Calculated properties

formula; case; method; remark; result
clean TiN(100); "reaction C2H5O* → C2H4O + H* at a full inhibitor layer of ethanol (bound by EtOH → C2H5O* + ½ H2; 6.7 per nm²), 1.78 nm² cell"; rev-vdW-DF2//r²SCAN+rVV10; "r2SCAN+rVV10 missed its lab check on layers' densities and losses; a structure isn't fully relaxed; an approximate top, which may be no true saddle; the reference surface relaxed to a lower form; the saddle may be that of another motion"; kinetic barrier 2.77 eV
a-HfO2 (6.7 OH/nm²); "reaction Hf(NO3)4 → Hf(NO3)3* + NO3* at a full inhibitor layer of acetic acid (bound by AcOH + OH* → C2H3O2* + H2O; 6.7 per nm²), less one molecule per cell,, 1.19 nm² cell, gas at 10 Pa"; transition-state theory on ωB97M-V//r²SCAN+rVV10; "not checked against measurements; an unconfirmed saddle; one patch of a glass that a learned potential made; the product can fall back, so it assumes a further step that takes 1 s; with estimated vibrations"; "log10 of the site-normalised net rate (s⁻¹) at 150 °C, parallel reactions not considered -8.1; log10 of the site-normalised net rate (s⁻¹) at 250 °C, parallel reactions not considered -7.4; log10 of the site-normalised net rate (s⁻¹) at 350 °C, parallel reactions not considered -8.8"
bare NiSi(010) slab cut from the Pnma cell with b as its shortest edge; "reaction Ru(tmm)(CO)3 → Ru(tmm)(CO)2* + CO* (Ru(tmm)(CO)3 = tricarbonyl(trimethylenemethane)ruthenium) at a full inhibitor layer of butanethiol (bound by BuSH → C4H9S* + H*; 4.4 per nm²), less one molecule per cell,, 1.13 nm² cell, gas at 10 Pa"; transition-state theory on optB88-vdW//r²SCAN+rVV10; "not checked against measurements; the product can fall back, so it assumes a further step that takes 1 s; the reference layer relaxed to a lower form; the slab has a lower form; with estimated vibrations"; "log10 of the site-normalised net rate (s⁻¹) at 150 °C, parallel reactions not considered -25.0; log10 of the site-normalised net rate (s⁻¹) at 250 °C, parallel reactions not considered -21.2; log10 of the site-normalised net rate (s⁻¹) at 350 °C, parallel reactions not considered -20.1"
clean WC(0001) (W-terminated); "reaction Ru(tmm)(CO)3 → C7H5O3Ru* + H* (by C-H scission; Ru(tmm)(CO)3 = tricarbonyl(trimethylenemethane)ruthenium) at a full inhibitor layer of aniline (bound by aniline → C6H6N* + ½ H2; 3.4 per nm²), less one molecule per cell,, 0.88 nm² cell, gas at 10 Pa"; transition-state theory on r²SCAN+rVV10; "not checked against measurements; the layer has a lower form; with estimated vibrations"; "Ea(from adsorbed state, 250 °C) in the Arrhenius rate law 0.31 eV; log10 of the forward prefactor in s⁻¹ at 250 °C, with the adsorbed state as the initial state 13.4; log10(k/s⁻¹) from the adsorbed state at 250 °C 10.4; log10 of the rate constant of the reverse reaction in s⁻¹ at 250 °C 2.0; log10 of the reactive uptake coefficient at 250 °C 0.0"
a-SiO2 (4.1 OH/nm²); "reaction O-H* + HfCl4 → O-HfCl3* + HCl at a full inhibitor layer of (dimethylamino)dimethyl(octyl)silane (bound by SiMe2(nOct)(NMe2) + H* → SiC10H23* + C2H7N; 2.8 per nm²), 1.45 nm² cell"; rev-vdW-DF2//r²SCAN+rVV10; "not checked against measurements; one patch of a glass that a learned potential made; the slab has a lower form"; "transition-state level, with the zero of energy at the separated reactants 1.93 eV; ΔE‡ (from the adsorbed state) 2.50 eV; increase in TS energy caused by the inhibitor, relative to the uninhibited surface, each at its best site 2.40 eV; ΔE, separated reactants → adsorbed products 1.84 eV; reaction energy including product desorption, relative to the separated reactants 1.28 eV"
OH-terminated disordered RuO2 layer on Ru(0001) at 3.8 OH/nm², modelling native ruthenium oxide; "reaction [C4H11O3P]* + Ru(tmm)(CO)3 → [C4H11O3P]Ru(tmm)(CO)2* + CO (Ru(tmm)(CO)3 = tricarbonyl(trimethylenemethane)ruthenium) at a full inhibitor layer of butylphosphonic acid (bound by BuPO3H2 + OH* → PC4H10O3* + H2O; 3.8 per nm²), less one molecule per cell,, 1.57 nm² cell"; r²SCAN+rVV10; "not checked against measurements; an unconfirmed saddle; one patch of a glass that a learned potential made; the reference layer relaxed to a lower form"; ΔE‡ (from the adsorbed state) 1.77 eV
native oxide of molybdenum, modeled as amorphous MoO3 with 4.1 OH per nm²; "reaction O-H* + Ru(EtCp)2 → O-Ru(EtCp)* + EtCpH (Ru(EtCp)2 = bis(ethylcyclopentadienyl)ruthenium) at a full inhibitor layer of pyridine (bound by pyridine → C5H4N* + H*; 2.0 per nm²), less one molecule per cell,, 1.46 nm² cell"; optB88-vdW//r²SCAN+rVV10; "not checked against measurements; one patch of a glass that a learned potential made"; reaction energy including product desorption, relative to the separated reactants 0.86 eV
Cu(100)-c(2×2)-Cl (fourfold hollow sites); RuO4 adsorbed, 1.01 nm² cell; r²SCAN+rVV10; not checked against measurements; adsorption energy of the intact molecule, negative when bound -0.36 eV